* P4/nmm Ba2OTe(001) grown on Pbam Bi2Al4O9(001): r2SCAN+rVV10 with HSE06 band edges Ev(Ba2OTe) - Ev(Bi2Al4O9) 1.60 eV, Ec(Ba2OTe) - Ec(Bi2Al4O9) 0.15 eV